Computed values

formula & system & functional & r(Rh–B) for the extra bond linking the two reactants [Å] & order of the additional rhodium-boron bond between the two reacting species from Mayer analysis & r(Rh–H) for the extra bond linking the two reactants [Å] & order of the additional rhodium-hydrogen bond between the two reacting species from Mayer analysis & sum of Hirshfeld charges on the atoms of the first reactant [e] \\
\hline
the product complex of the gas-phase ligand exchange RhCl3 + BH3 → RhHCl2 + BH2Cl & singlet & ωB97X-D3(BJ) & 1.90 & 0.88 & 1.78 & 0.27 & -0.11 \\